First-principles data

| Formula | Space group | System | Method | Remark | Result |
|---|---|---|---|---|---|
| the 180° domain wall on (11-20) in R3c Li0.841Na0.159NbO3 | - | the Y wall, one random arrangement of 220 sites | PBEsol on r²SCAN+rVV10 geometries | not checked against measurements | domain wall energy density 134 mJ/m²; mean barrier for uniform one-step translation of the domain wall without kinks or nuclei 26 mJ/m² |
| pristine m-HfO2(-111) | - | ordered monolayer of the sulfonic acid C18H38O3S (R-SO3H → RSO3* + H*, R = octadecyl, H* on a surface anion), packing density 2.29 molecules/nm², 1 per supercell | rev-vdW-DF2 | this kind of calculation missed its lab check; such tilts were far too large | tilt angle of the tails relative to the surface normal 67 degrees |
| 2×1-reconstructed Ge(001), otherwise H-terminated | - | reaction B2H6(g) → BH3* + BH3(g) (dissociative adsorption; one BH3 stays on the Ge atom) at the two atoms of one dimer (bare Ge and bare Si), periodic surface cell, 2.56 nm² | r²SCAN+rVV10 | the saddle covers only part of the step | change in activation energy on including ZPE, with the adsorbed state as the initial state -0.06 eV; zero-point energy correction to the transition-state energy relative to the separated reactants -0.04 eV |
| SiH3Br adsorbate on the Si termination of TiSi(210) (axis convention b < c < a) | - | - | optB88-vdW//rev-vdW-DF2 | the same calculation in rev-vdW-DF2 missed its lab check on binding energies | harmonic-oscillator adsorption free energy at 10 Pa, 200 °C -0.24 eV; harmonic-oscillator adsorption free energy at 10 Pa, 300 °C 0.01 eV; harmonic-oscillator adsorption free energy at 10 Pa, 400 °C 0.27 eV |
| Ni(CO)4(ads) on (Al,Ni)-terminated NiAl(110) with preadsorbed Al (12.8 nm⁻²) | - | cell cross-section 0.94 nm^2 | optB88-vdW//rev-vdW-DF2 | the same calculation in rev-vdW-DF2 missed its lab check on clean surfaces; the surface itself rearranges; an adsorbed state may be short-lived | adsorption energy E_ads (negative = bound) -0.94 eV |
| the aqueous oxidation of the Si-Ge bond of SiH(SiH3)2-GeH3 (a cluster model of SiGe) by HO2⁻ | - | 3 further explicit waters, etchant at 1 mol/L, multistep oxidation | PBE0-D3(BJ)/SMD//B3LYP-D4 | this method missed its lab check; the change with temperature is unreliable; ωB97M-V's barriers for Ge and SiGe are far above those from measured etch rates | log10(k_Eyring/s⁻¹) per bond at 80 °C with 1 mol/L etchant 4.7 |
| bare anatase TiO2(101) | - | ordered monolayer of the phosphonic acid C4H11O3P (R-PO(OH)2 → RPO3H* + H*, R = butyl, H* on a surface anion), 2.58 molecules per nm², 1 per cell | r²SCAN+rVV10 on rev-vdW-DF2 geometries | this kind of calculation missed its lab check; such changes were mostly too negative | work function change upon coating (vacuum level shift, no band bending) -1.31 eV |
| the gas-phase reaction Sn(NEt2)4 → Sn(NHEt)(NEt2)3 + C2H4 | - | - | PBE0-D3(BJ) | not checked against measurements | reaction enthalpy at 298 K 84.9 kJ/mol; ΔS_rxn at 298 K and 1 bar 188 J/(mol K) |
| low-density a-InGaZnO4 (ρ = 5.24 g/cm³) | - | O atom (bonded to 1 In and 2 Ga; 2.88 Å from the defect) at an O vacancy holding two H (charge +2; as one H on metal and a hydroxyl; the missing O was bonded to 2 In and 1 Ga; nearest metals Ga at 1.8 Å, In at 2.3 Å, In at 2.4 Å, Ga at 3.2 Å and In at 3.4 Å) | LAK on r²SCAN geometries | such values missed their lab check; a learned potential made the glass | ¹⁷O quadrupolar coupling constant C_Q 4.41 MHz |
| α-Ge | - | substitutional gold, net spin moment: 0 μB for charge -1, 1 μB for charge -2 | r²SCAN | the spin is unsure; one charge would lose its carrier to a band; such energies were too low in their lab check | vertical emission energy for radiative capture of a hole by the defect in charge state -2 0.44 eV |
| Al substituting for Si at the coincidence interface of Si-terminated CoSi2(111) with Ti(0001) | - | one solute atom per 0.86 nm², matched at 7:12 surface cells, rotated by 10.9°, Ti strained by -2.2% and -2.2% | r²SCAN | not checked against measurements; an idealized interface, with no sites tried inside the Ti; the partner has distorted; the host has moments that may be an artifact; the interface was relaxed in a higher electronic state | segregation energy at the most stable site, relative to a substitutional site in bulk CoSi2 (negative = favorable segregation) -0.36 eV |
| a-Al2O3 with a surface OH coverage of 7.2 per nm² | - | trimethylgallium adsorbed on a full inhibitor layer of (dimethylamino)trimethylsilane (bound by SiMe3(NMe2) + H* → SiC3H9* + C2H7N; 2.7 per nm²), less one molecule per cell,, simulation cell cross-section 1.11 nm² | transition-state theory on rev-vdW-DF2//r²SCAN+rVV10 | not checked against measurements; one patch of a glass that a learned potential made; the slab has a lower form; with estimated vibrations | Arrhenius desorption activation energy of the intact molecule at 250 °C 1.03 eV; log10(k_des/s⁻¹) for molecular desorption at 150 °C 7.4; log10(k_des/s⁻¹) for molecular desorption at 250 °C 9.8; log10(k_des/s⁻¹) for molecular desorption at 350 °C 11.4 |
| the gas-phase dissociation Ni(PF3)4⁺ → Ni(PF3)3⁺ + PF3 | - | - | ωB97M-V//ωB97X-D3(BJ) | not checked against measurements; the double hybrid and the other functionals disagree | reaction energy for dissociation at 0 K 0.92 eV |
| the reaction Mo(HF)(NH)F2* → Mo(NH)F2* + HF* on Mo/N-terminated β-Mo2N(001) | - | - | r²SCAN+rVV10//rev-vdW-DF2 | the same calculation in rev-vdW-DF2 missed its lab check | reaction barrier measured from the adsorbed reactant 0.56 eV |
| clean 2×1-reconstructed Si(001) surface with one C atom at the nearest like surface site to which the reaction site is not bonded | - | reaction SiH4(g) → SiH3* + H* (dissociative adsorption) at the two atoms of one dimer (bare Si and bare Si), periodic surface cell, 2.36 nm² | RPBE//r²SCAN+rVV10 | r2SCAN+rVV10 missed its lab check on barriers | energy barrier measured from the adsorbed state 0.23 eV; ETS relative to separated reactants 0.23 eV; reverse barrier 1.96 eV |
| amorphous In-Ga-Zn oxide (In:Ga:Zn = 5:1:6) | - | O atom (bonded to 2 In and 2 Zn; 3.05 Å from the defect) at an O vacancy holding one H (charge +1; as H on metal; the missing O was bonded to 1 In, 1 Ga and 1 Zn; nearest metals Zn at 1.8 Å, Ga at 2.0 Å, In at 2.7 Å, Zn at 3.3 Å and Zn at 3.4 Å) | LAK on r²SCAN geometries | such values missed their lab check; a learned potential made the glass | ¹⁷O quadrupolar coupling constant C_Q 2.35 MHz |
| perovskite SrTiO3 with 1 La for Sr and 1 Na for Sr in 8 formula units | - | lowest arrangement found, stress-free, space group C2, pseudocubic axes a ≤ b ≤ c | PBEsol on r²SCAN+rVV10 geometries | not checked against measurements | mean Born effective charge Z*aa of O -3.24 e; mean Born charge of oxygen in the b direction -3.24 e; mean O Born charge Z* parallel to the c axis -3.24 e |
| substitutional Pt atom in the top layer of W(100) | - | - | RPBE on rescaled rev-vdW-DF2 geometries | the same calculation in rev-vdW-DF2 missed its lab check on pure metals | reaction energy ΔE for host + Pt(s) → Pt-substituted host + W(s) -1.53 eV; segregation energy E_seg with respect to the same type of site at a depth of 4.6 Å (negative if this site is favoured) -2.31 eV |
| clean rhodium (111) surface | - | reaction H2 → H* + H*, simulation cell cross-section 0.99 nm² | rev-vdW-DF2//r²SCAN+rVV10 | not checked against measurements; its electronic state is in doubt; r2SCAN+rVV10's magnetism here may be an artefact | energy change of reaction from isolated reactants to adsorbed products -1.01 eV |
| adsorbate-free Ir(111) | - | C atom (bonded to 2 F, and to 2 Ir of the surface) of intact adsorbed CF2, adsorbate coverage of 0.98 per nm² | RPBE ΔSCF on r²SCAN+rVV10 geometries | not checked against measurements | C 1s binding energy shift relative to C bonded to 2 F in gas-phase CF2, with the work function of the adsorbate-free surface added -5.42 eV |
| antiferrodistortive SrTiO3 | - | oxygen–strontium divacancy (Vac_O–Vac_Sr), charge +1, spin 1/2, on the O site with 4 Sr and 2 Ti at a mean 2.49 Å, about C1 symmetry, nucleus: O with 2 Ti at 1.93 to 2.30 Å and 3 Sr at 2.58 to 2.94 Å, with the most spin, mean of 2 alike | HSE | this charge is never the stable one; some of the distortion may be the host's own | p contribution to the site's PAW-sphere spin magnetisation 0.413 electrons |
| cluster of 5 Pd atoms on Ru(0001) | - | unreacted on the surface | RPBE | the same calculation in r2SCAN+rVV10 missed its lab check | energy of the heaped or upright form less the flat-lying form 1.18 eV |
| gas-phase reaction Al(CH3CH(CH2)CH3)2(acac) → Al(CH3CH(CH2)CH3)2 + acac | - | acac: acetylacetonate | PBE0-D3(BJ) | not checked against measurements | reaction enthalpy at 298 K 557.9 kJ/mol; ΔS_rxn (298 K, 1 bar) 237 J/(mol K) |
| 180°-twisted (antiparallel) PtS2 bilayer whose stacking slides from AbC AcB to AbC BaC | - | strain: +2% biaxial, stacking order: bottom → top, anions: uppercase | rev-vdW-DF2 | the same calculation in r2SCAN+rVV10 missed its lab check; sensitive to the choice of valence shells | domain wall width w_shear (FK model) 2.98 nm |
| third intermediate in the aqueous cleavage of the Si-O bond of Si(OSiH3)(OH)2-OSiH3 (a cluster model of SiO2) by water | - | 3 further explicit waters, in pure water, associative path; at this point: adduct | ωB97M-V/SMD//B3LYP-D4 | - | Wiberg bond index of the Si–O bond to the leaving group 0.36; IAO net charge q(Si) of the central atom 1.88 e; IAO atomic charge on the departing O atom -0.84 e |
| trimethylaluminum (TMA) adsorbed on clean AlN(10-10) | - | not dissociated, surface concentration 1.08E14 cm-2 | ωB97M-V//r²SCAN+rVV10 | not checked against measurements; at best metastable, as a reacted form is lower in r2SCAN+rVV10 | ΔE_ads relative to ½ Al2(CH3)6(g) -2.57 eV |
| H + Hg system (two neutral atoms in free space) | - | lowest state found, E(AB) − E(A) − E(B) | scalar-relativistic r²SCAN | not checked against measurements | interaction energy at a separation of 0.7 Å 45.10 eV; interaction energy at a separation of 0.8 Å 26.70 eV; interaction energy at a separation of 0.9 Å 15.87 eV; interaction energy at a separation of 1 Å 9.279 eV; interaction energy at a separation of 1.1 Å 5.198 eV; interaction energy at a separation of 1.2 Å 2.671 eV |
| bare Mo(110) | - | C atom (bonded to O and 2 C, and to 2 Mo of the surface) of intact adsorbed acetylacetone (enol), coverage 0.89 per nm² | PBEsol ΔSCF on r²SCAN+rVV10 geometries | its lab check passed, but had no case like this | BE(C 1s) relative to the Fermi edge with single-line experimental calibration 286.28 eV |
| Li2MgPb | Fm-3m | r2SCAN structure | HSE | - | ρ₀λ product (constant mean free path approximation) 19.3 ×10⁻¹⁶ Ω m² |
| reactant complex of the gas-phase ligand exchange Ru(EtCp)2 + AlH3 → RuH(EtCp) + AlH2(EtCp) | - | 2S+1 = 1 | PW6B95-D3(BJ)//ωB97X-D3(BJ) | not checked against measurements | enthalpy at 298 K with respect to the infinitely separated reactants -45.1 kJ/mol |
| β-Si3N4(0001) (6.0 NH2/nm², 6.0 NH/nm²) | - | Si atom (in SiH2; bonded to 2 H, and to 2 N of the surface) of the adsorbed product of the step N-H* + N-SiH3* → (N)2SiH2* + H2 (earlier: SiH3(NiPr2) binds at N-H and loses NiPr2 as HNiPr2), adsorbate coverage of 0.67 per nm² | r²SCAN+rVV10 | the product may have lower forms | shortest Si–H bond length 1.47 Å; longest Si-H bond distance 1.49 Å; minimum Si–N bond distance to the substrate 1.74 Å; max. Si-N bond length (adsorbate-substrate) 1.76 Å; vertical position with respect to the top non-H surface atom prior to adsorption 0.0 Å |
| amorphous indium gallium zinc oxide with an atomic ratio of In:Ga:Zn = 1:3:2 | - | In atom (neighbours O at 2.05, 2.10, 2.11, 2.24 and 2.27 Å; nearest metal Ga at 3.03 Å; 4.26 Å from the defect) at an O vacancy (charge +1; the missing O was bonded to 1 In and 2 Zn; nearest metals In at 2.0 Å, Zn at 2.0 Å, Zn at 2.5 Å, In at 3.4 Å and In at 3.4 Å) | LAK on r²SCAN geometries | a learned potential made the glass; this form is never the stable one in HSE06 | s-like net spin within the atom's PAW radius 0.002 electrons; p spin population ρp inside the atom's PAW sphere 0.000 electrons; on-site d spin population (PAW sphere) 0.000 electrons |